r²SCAN+rVV10 run on monoclinic stannous iodide (C2/m) finished: mean spacing of the layers = 5.857 Å
DFT-HSE06 run on wurtzite GaN (P63mc), Cl substituting for N, 5.56% Cl (remark: doubtful) finished: net spin moment of the cell = 0.250 μB, largest spin moment on one atom = 0.017 μB
DFT-HSE06 run on rhombohedral ordered Ta0.2Nb0.8C (R-3m), neutral antisite Ta on the Nb sublattice (TaNb) (site 1 of 2), 40-atom host supercell finished: density of states within about 0.4 eV of the Fermi level = 0.295 states/eV per atom
SevenNet-0 (machine-learned potential) run on hexagonal ZrPdSn (P63/mmc) (remark: without LO-TO splitting) finished: top optical phonon = 172 cm-1
SG4 run on tetragonal Mg4Pd5Au (P4/mmm), (101) facet, 12.6 Å thin film finished: density of states within about 0.2 eV of the Fermi level = 0.321 states/eV per atom
DFT-r2SCAN run on rhombohedral CuZn2GaSe4 (R3m), neutral Zn vacancy (VZn) (site 1 of 2), relative to the pure elements, supercell of 32 atoms finished: defect formation energy = 1.8 eV
DFT-HSE06 run on orthorhombic TiAuAl (Cmcm) (remark: doubtful: the average over energy may be far from the value at the Fermi level itself, and can even change the other way) finished: density of states within about 0.4 eV of the Fermi level = 0.539 states/eV per atom
DFT-r2SCAN run on cubic TiW2Mn (F-43m) finished: energy of formation = 0.0 eV/atom
optB86b-vdW run on hexagonal Co2Sn3 (P63/mmc), (0001) facet, 18.9 Å thin film (remark: doubtful: it includes the strain energy of another functional's geometry) finished: surface energy = 0.9 J/m2
DFT (LDA) run on Hg6S5Te (C2), Cl substituting for S (site 3 of 3), 1 in 15 (remark: doubtful: it includes the strain energy of another functional's geometry) finished: substitution energy = -0.7 eV
DFT-PBEsol run on tetragonal NbMn4P2 (P42/mnm), (100) facet, 10.0 Å thin film (remark: doubtful) finished: mean distance to the nearest neighbour = 2.317 Å, distance between the film's outermost nuclei = 9.444 Å, shortest distance between two atoms = 2.205 Å
HSE12s run on tetragonal Ta8Pt (I4/mmm), (100) facet, 19.2 Å thin film (remark: doubtful: it includes the strain energy of another functional's geometry) finished: surface energy = 3.4 J/m2
HSE03 run on cubic gold (Im-3m), Co substitutional (CoAu), 6.25% Co substitution finished: density of states within about 0.4 eV of the Fermi level = 0.268 states/eV per atom, spin polarisation near the Fermi level = -4.14 %, net spin moment of the cell = 2.235 μB, largest spin moment on one atom = 2.135 μB
DFT-HSE06 run on MnNiS4, As substitutional on S (AsS) (next to 1 Mn and 2 Ni) in a sheet, substituted fraction x = 1/24 finished: net spin moment of the cell = 17 μB, largest spin moment on one atom = 3.407 μB
DFT-r2SCAN run on triclinic MnVP2O8F2 (P-1) finished: largest spin moment on one atom = 3.423 μB
DFT-HSE06 run on tetragonal ScHfCu (I4mm), neutral Cu vacancy (VCu), 27-atom host supercell finished: density of states within about 0.4 eV of the Fermi level = 0.875 states/eV per atom
PET-MAD-S 1.6 (machine-learned potential) run on hexagonal Y3PtAl3Ge2 (P-62m), neutral Ge vacancy (VGe), relative to the pure elements, supercell of 27 atoms finished: defect formation energy = 2.3 eV
DFT-PBEsol run on tetragonal MgCuP (P4/nmm), (001) facet, 6.1 Å thin film finished: ionization energy = 3.1 eV
DFT-PBEsol run on Ba5SnS6 (C2/m) (remark: doubtful) finished: hole mass (harmonic mean over directions) = 1.696 m_e
r²SCAN+D3(BJ) run on monoclinic ordered AlP0.125As0.625Sb0.25 (Pm), neutral Sb vacancy (VSb) (site 2 of 2), 64-atom host supercell finished: net spin moment of the cell = 1 μB, largest spin moment on one atom = 0.211 μB
HSE12s run on hexagonal YAgAl (P-6m2), (11-20) facet, 6.9 Å thin film (remark: doubtful: the cells may differ in a second way, such as a distortion that only some of them made, so their differences needn't come from the stated change) finished: work function = 3.8 eV
SOGGA run on monoclinic ordered Mg0.125Cd0.5Zn0.375S (Pm), neutral Cd vacancy (VCd) (site 4 of 4), relative to the pure elements, supercell of 32 atoms (remark: doubtful: it includes the strain energy of another functional's geometry) finished: defect formation energy = 4.1 eV
DFT-r2SCAN run on monoclinic Sn2Te5 (C2/m), (010) facet, 6.4 Å thin film (remark: doubtful: the gap is so narrow that the bands may be crossed or inverted) finished: theoretical band gap = 0.1 eV
optB88-vdW run on Ba6Au3SbAs2 (Immm) (remark: doubtful) finished: hole mass (harmonic mean over directions) = 0.491 m_e